- CaRu2Ge2 (space group I4/mmm): HISS atomic volume 17.8 Å3/atom
- AgPt (space group P4/nmm): DFT-HSE06 average DOS within approximately ±0.2 eV of the Fermi level 0.363 states/eV per atom
- LiTaIrAl (space group F4̄3m): DFT (LDA) computed lowest direct band-gap energy E_dir 1.250 eV
- Zn2SnSiAs2P2 (space group P1): DFT-r2SCAN electron band mass 0.39 m_0
- PdF₃ (space group R3̄c): PBEsol+DMFT highest long-lived on-site d-electron moment in the paramagnetic (PM) phase 0.581 μB, largest equal-time local magnetic moment of any d shell 1.235 μB, quasi-particle mass in units of the bare band mass 2.282
- BeMg3S4 (space group P-43m): r2SCAN+D4 electron band mass 0.53 m_0
- CaLi₂In (space group Fm3̄m), same cell size and shape as CaAu₂In: DFT-PBEsol λe-ph 0.446, electron mean free path at 300 K 5.261 nm
- TiSnTe₄ (space group P3m1), biaxially strained by +0.75% in the (0001) plane: rVV10 lowest zone-centre optic mode frequency (negative when imaginary) 15.31 cm⁻¹